Calculated properties

crystal	space group	functional	remark	result
ordered Cd$_{0.2}$Zn$_{0.8}$Te$_{0.8}$S$_{0.2}$	I$\bar{4}$, no. 82	r2SCAN+rVV10	-	shear modulus 24 GPa; Young's modulus 62 GPa
Sr$_{3}$Al$_{2}$O$_{6}$	I4/mmm, no. 139	r²SCAN	-	volume 12.9 Å³/atom
CsLi$_{2}$BS$_{3}$	Pnma, no. 62	Boltzmann equation in r2SCAN	-	share of the lattice thermal conductivity that is tunnelling between modes at 300 K by the Boltzmann equation in r2SCAN 35.63 %; ratio of the best direction's lattice thermal conductivity to the worst's at 300 K by the Boltzmann equation in r2SCAN 1.23; lattice thermal conductivity in its worst direction at 300 K by the Boltzmann equation in r2SCAN 0.55 W/(m K); mean width of the phonons, as a share of their frequency, at 300 K by the Boltzmann equation in r2SCAN 5.99 %; mean lattice thermal conductivity in r2SCAN at 300 K 0.604 W/(m K)
Mg$_{2}$InN	P6$_{3}$/mmc, no. 194	HSE06	-	net moment 0.00 μB/atom
LiAlS$_{2}$	Pna2$_{1}$, no. 33	r²SCAN	-	computed band gap 4.79 eV
wurtzite MgTe	P63mc	a calculation of effective masses (r2SCAN on HSE06's structure, without spin-orbit coupling)	-	density-of-states mass of the electrons 0.20 mₑ; density-of-states mass of the holes 2.05 mₑ; mean hole mass 1.37 mₑ; electrons' least distance to the next band, among the states near their edge 0.33 eV; electron mass in the lightest direction 0.19 mₑ; electron mass in the heaviest direction 0.21 mₑ
K$_{2}$NaAlAs$_{2}$	Ibam, no. 72	r2SCAN+rVV10	-	net moment 0.00 μB/atom
CaSn$_{2}$O$_{3}$	Pnma, no. 62	r2SCAN with independent particles and HSE06's gap, at long wavelengths	-	long-wave birefringence by independent particles 0.059; long-wave refractive index by independent particles 2.24
ordered Sr$_{0.5}$Ca$_{0.5}$Ga$_{2}$O$_{4}$	Imm2, no. 44	r²SCAN	without LO-TO splitting	top optical phonon 785 cm-1
Hf$_{3}$Re$_{2}$Au	P4/mmm, no. 123	r²SCAN	-	net moment 0.00 μB/atom
berndtite (SnS$_{2}$)	P$\bar{3}$m1, no. 164	AMSET without the carriers' screening of phonons (r2SCAN's bands fitted to HSE06's, with spin-orbit coupling)	-	share of polar phonons in the pure crystal's scattering of electrons at 900 K 88 %; ratio of the best axis's peak power factor with electrons at 900 K by AMSET to the worst axis's at that doping 6.2; peak power factor with electrons at 900 K by AMSET along the best axis 28.5 μW/(cm K²); conductivity with 10¹⁹ electrons per cm³ at 900 K by AMSET 20 S/cm; mobility with 10¹⁹ electrons per cm³ at 900 K by AMSET 12 cm²/(V s)
SiTeS	P$\bar{1}$, no. 2	r2SCAN, without spin-orbit coupling, at 300 K	-	density-of-states mass of the electrons 1.51 mₑ; density-of-states mass of the holes 3.27 mₑ